When dicarbonyl(cyclopentadienyl)(ethyl)ruthenium adsorbed on a full inhibitor layer of aniline (bound by aniline → C6H6N* + ½ H2; 4.5 per nm²) on pristine TiN(100) (1.78 nm² cell) is calculated with transition-state theory on optB88-vdW//r2SCAN+rVV10 (remark: not checked against measurements; with estimated vibrations), the log10 of the rate constant of molecular desorption in s⁻¹ (150 °C) is 12.1.
When SiCl4 adsorbed on Si0.5Ge0.5(100)-(2×1), with one Cl on each dimer atom (1.22 nm² cell) is calculated with transition-state theory on optB88-vdW//r2SCAN+rVV10 (remark: not checked against measurements; one random arrangement of the alloy), the log10 of the rate constant of molecular desorption in s⁻¹ (150 °C) is 12.3 and the log10 of the rate constant of molecular desorption in s⁻¹ (250 °C) is 13.0.
We ran transition-state theory on optB88-vdW//r2SCAN+rVV10 on bis(cyclopentadienyl)dimethylhafnium adsorbed on a full inhibitor layer of butanethiol (bound by BuSH → C4H9S* + ½ H2; 5.7 per nm²) on bare Ru(0001) surface (1.57 nm² cell) (remark: not checked against measurements; with estimated vibrations) and found that its log10 of the rate constant of molecular desorption in s⁻¹ (150 °C) is 10.4, its log10 of the rate constant of molecular desorption in s⁻¹ (250 °C) is 11.9 and its log10 of the rate constant of molecular desorption in s⁻¹ (350 °C) is 12.8.
When Si(NCO)4 adsorbed on a full inhibitor layer of butanethiol (bound by BuSH → C4H9S* + ½ H2; 6.1 per nm²), less one molecule per cell, on bare Cu(111) surface (1.48 nm² cell) is calculated with transition-state theory on rev-vdW-DF2//r2SCAN+rVV10 (remark: not checked against measurements; with estimated vibrations), the log10 of the rate constant of molecular desorption in s⁻¹ (150 °C) is 11.9.
We ran transition-state theory on r2SCAN+rVV10 on MoCl5 adsorbed on a full inhibitor layer of pinacolborane (bound by HBpin → BC6H12O2* + ½ H2; 2.6 per nm²), less one molecule per cell, on bare Mo(110) surface (1.54 nm² cell) (remark: not checked against measurements; with estimated vibrations) and found that its log10 of the rate constant of molecular desorption in s⁻¹ (250 °C) is -51.9, its log10 of the rate constant of molecular desorption in s⁻¹ (400 °C) is -36.3 and its log10 of the rate constant of molecular desorption in s⁻¹ (550 °C) is -26.4.
When HfCl4 adsorbed on a full inhibitor layer of pivalic acid (bound by tBuCOOH + OH* → C5H9O2* + H2O; 3.3 per nm²) on a-HfO2 with a surface OH coverage of 6.7 per nm² (1.19 nm² cell) is calculated with transition-state theory on ωB97M-V//r2SCAN+rVV10 (remark: not checked against measurements; it binds more strongly between the inhibitors; one patch of a glass that a learned potential made; rates may be too high at low temperature; with estimated vibrations), the log10 of the rate constant of molecular desorption in s⁻¹ (150 °C) is 11.4, the log10 of the rate constant of molecular desorption in s⁻¹ (250 °C) is 12.4 and the log10 of the rate constant of molecular desorption in s⁻¹ (350 °C) is 13.0.
When HfCl4 adsorbed on a full inhibitor layer of octylphosphonic acid (bound by OctPO3H2 → PC8H18O3* + ½ H2; 5.4 per nm²) on bare W(110) surface (1.48 nm² cell) is calculated with transition-state theory on optB88-vdW//r2SCAN+rVV10 (remark: not checked against measurements; with estimated vibrations), the log10 of the rate constant of molecular desorption in s⁻¹ (150 °C) is 10.0, the log10 of the rate constant of molecular desorption in s⁻¹ (250 °C) is 11.3 and the log10 of the rate constant of molecular desorption in s⁻¹ (350 °C) is 12.1.
We ran transition-state theory on ωB97M-V//r2SCAN+rVV10 on trimethylgallium adsorbed on a full inhibitor layer of (dimethylamino)trimethylsilane (bound by SiMe3(NMe2) + H* → SiC3H9* + C2H7N; 2.8 per nm²), less one molecule per cell, on a-SiO2 with a surface OH coverage of 4.1 per nm² (1.45 nm² cell) (remark: not checked against measurements; one patch of a glass that a learned potential made; the slab has a lower form; with estimated vibrations) and found that its log10 of the rate constant of molecular desorption in s⁻¹ (150 °C) is 11.5 and its log10 of the rate constant of molecular desorption in s⁻¹ (250 °C) is 13.0.
When H2O adsorbed on a full inhibitor layer of trimethoxy(propyl)silane (bound by Si(nPr)(OMe)3 + H* → SiC5H13O2* + CH4O; 2.0 per nm²) on W native oxide, modeled as a-WO3 with 4.1 OH/nm² (1.46 nm² cell) is calculated with transition-state theory on HSE06-D3(BJ)//r2SCAN+rVV10 (remark: r2SCAN+rVV10 missed its lab check on layers' densities and losses; one patch of a glass that a learned potential made), the log10 of the rate constant of molecular desorption in s⁻¹ (150 °C) is 12.7.
When tetrakis(ethylmethylamido)hafnium adsorbed on β-Si3N4(0001) with 6.0 Cl and 6.0 NH per nm² (1.50 nm² cell) is calculated with transition-state theory on rev-vdW-DF2//r2SCAN+rVV10 (remark: not checked against measurements), the log10 of the rate constant of molecular desorption in s⁻¹ (150 °C) is 12.9.
We ran transition-state theory on optB88-vdW//r2SCAN+rVV10 on bis(ethylcyclopentadienyl)ruthenium adsorbed on a full inhibitor layer of butanethiol (bound by BuSH → C4H9S* + ½ H2; 6.5 per nm²) on pristine NiAl(110) (0.92 nm² cell) (remark: not checked against measurements; crowded by its periodic images; with estimated vibrations) and found that its log10 of the rate constant of molecular desorption in s⁻¹ (150 °C) is 8.1, its log10 of the rate constant of molecular desorption in s⁻¹ (250 °C) is 10.0 and its log10 of the rate constant of molecular desorption in s⁻¹ (350 °C) is 11.3.
When H2 adsorbed on a full inhibitor layer of butylphosphonic acid (bound by BuPO3H2 + H* → PC4H10O3* + H2; 5.1 per nm²) on Si(100)-(2×1), with one H on each dimer atom (1.18 nm² cell) is calculated with transition-state theory on rev-vdW-DF2//r2SCAN+rVV10 (remark: r2SCAN+rVV10 missed its lab check on layers' densities and losses), the log10 of the rate constant of molecular desorption in s⁻¹ (150 °C) is 12.4, the log10 of the rate constant of molecular desorption in s⁻¹ (250 °C) is 12.3, the log10 of the rate constant of molecular desorption in s⁻¹ (350 °C) is 12.2 and the log10 of the rate constant of molecular desorption in s⁻¹ (450 °C) is 12.2.
We ran transition-state theory on HSE06-D3(BJ)//r2SCAN+rVV10 on MoCl5 adsorbed on 4H-SiC(0001), with one H on each top Si atom (0.98 nm² cell) (remark: not checked against measurements; on the hexagonally stacked one of this polytype's two terraces) and found that its log10 of the rate constant of molecular desorption in s⁻¹ (150 °C) is 11.1, its log10 of the rate constant of molecular desorption in s⁻¹ (250 °C) is 12.2 and its log10 of the rate constant of molecular desorption in s⁻¹ (350 °C) is 12.9.
We ran transition-state theory on ωB97M-V//r2SCAN+rVV10 on H2 adsorbed on AlN(0001) with 0.75 ML NH2 and 0.25 ML NH3 on the surface Al atoms, after the reaction N-H* + MoOF4 → N-MoOF3* + HF (1.00 nm² cell) (remark: not checked against measurements; the polar slab has an unscreened field; the precursor's own reaction is doubtful; the reference surface relaxed to a lower form) and found that its log10 of the rate constant of molecular desorption in s⁻¹ (150 °C) is 12.9, its log10 of the rate constant of molecular desorption in s⁻¹ (250 °C) is 12.9, its log10 of the rate constant of molecular desorption in s⁻¹ (350 °C) is 12.9 and its log10 of the rate constant of molecular desorption in s⁻¹ (450 °C) is 12.9.
We ran transition-state theory on ωB97M-V//r2SCAN+rVV10 on tetrakis(dimethylamido)hafnium adsorbed on a full inhibitor layer of butanethiol (bound by BuSH + OH* → C4H9S* + H2O; 5.8 per nm²) on OH-terminated hexagonal La2O3(0001) at a coverage of 10.0 OH nm⁻² (1.20 nm² cell) (remark: not checked against measurements; the slab has a lower form; the surface has many forms, and lower ones may exist; with estimated vibrations) and found that its log10 of the rate constant of molecular desorption in s⁻¹ (150 °C) is 12.1.
We ran transition-state theory on ωB97M-V//r2SCAN+rVV10 on H2 adsorbed on hydroxylated monoclinic ZrO2(-111), with 4.5 bridging OH per nm², carrying the product of O-H* + Ru(EtCp)(NC4H4) → O-Ru(EtCp)* + pyrrole (1.33 nm² cell) (remark: not checked against measurements; the precursor's own reaction is doubtful) and found that its log10 of the rate constant of molecular desorption in s⁻¹ (150 °C) is 12.8 and its log10 of the rate constant of molecular desorption in s⁻¹ (250 °C) is 13.0.
When tricarbonyl(trimethylenemethane)ruthenium adsorbed on a full inhibitor layer of butylphosphonic acid (bound by BuPO3H2 + OH* → PC4H10O3* + H2O; 4.7 per nm²) on a-Ta2O5 with a surface OH coverage of 4.7 per nm² (1.27 nm² cell) is calculated with transition-state theory on HSE06-D3(BJ)//r2SCAN+rVV10 (remark: not checked against measurements; one patch of a glass that a learned potential made; the slab has a lower form; with estimated vibrations), the log10 of the rate constant of molecular desorption in s⁻¹ (150 °C) is 12.8.
When bis(ethylcyclopentadienyl)ruthenium adsorbed on a full inhibitor layer of (dimethylamino)trimethylsilane (bound by SiMe3(NMe2) + H* → SiC3H9* + C2H7N; 2.8 per nm²) on native oxide of Co metal (wurtzite CoO(0001) model, 5.7 bridging OH groups per nm²) (1.40 nm² cell) is calculated with transition-state theory on r2SCAN+rVV10 (remark: not checked against measurements; with estimated vibrations), the log10 of the rate constant of molecular desorption in s⁻¹ (150 °C) is 12.5.
When H2 adsorbed on a full inhibitor layer of butylphosphonic acid (bound by BuPO3H2 + OH* → PC4H10O3* + H2O; 3.4 per nm²) on amorphous MoO3 with 4.1 OH per nm² (a model of molybdenum's native oxide) (1.46 nm² cell) is calculated with transition-state theory on rev-vdW-DF2//r2SCAN+rVV10 (remark: r2SCAN+rVV10 missed its lab check on layers' densities and losses; one patch of a glass that a learned potential made; the reference surface relaxed to a lower form), the log10 of the rate constant of molecular desorption in s⁻¹ (150 °C) is 12.8, the log10 of the rate constant of molecular desorption in s⁻¹ (250 °C) is 12.8, the log10 of the rate constant of molecular desorption in s⁻¹ (350 °C) is 12.8 and the log10 of the rate constant of molecular desorption in s⁻¹ (450 °C) is 12.7.